DFT results

Bi3SbSeSTe4, sheet by PBE (remark: doubtful) -> electron affinity 4.48 eV
orthorhombic CdMnS2 [Pmn2_1], (100) surface, 6.1 Å film by PBE -> electron affinity 4.25 eV
cubic disodium sulfide, (111) surface, 3.8 Å film by r²SCAN -> electron affinity 1.28 eV
cubic C (carbon) [Fd-3m], (111) surface, 18.6 Å film, hydrogen-capped by PBE -> electron affinity 0.82 eV